{"compound": "wurtzite AlN", "system": "missing nitrogen atom next to oxygen incorporated on the nitrogen sublattice, charge -2, Cs symmetry", "method": "RPBE at r²SCAN's lattice", "mean distance from O to 2 Al neighbours (for the defect's O) [Å]": 1.818}
{"compound": "sapphire (Al2O3)", "system": "interstitial oxygen next to hafnium incorporated on the aluminum sublattice, charge -1, C1 symmetry", "method": "RPBE at r²SCAN's lattice", "mean distance from O to 2 Al neighbours (for the defect's O, 80-site cell, one k-point) [Å]": 1.911}